B1 MgO, vacancy–nitrogen defect pair (V_Mg–N_O), charge +1, spin 1, about Cs symmetry, nucleus: N with 1 O at 1.30 Å and 1 Mg at 2.17 Å, part of the defect and with the most spin / HSE / spin-up minus spin-down p occupation in the atom's PAW sphere: 0.977 electrons
pair of neutral Os and Ir atoms in vacuum, lowest electronic state obtained, classical binary collision, repulsive part of the potential only, energy in the centre-of-mass frame / scalar-relativistic r2SCAN (remark: not checked against measurements) / MTCS at 100 eV: 5.19 Å² / MTCS at 300 eV: 3.61 Å² / MTCS at 1000 eV: 2.21 Å² / MTCS at 3000 eV: 1.31 Å²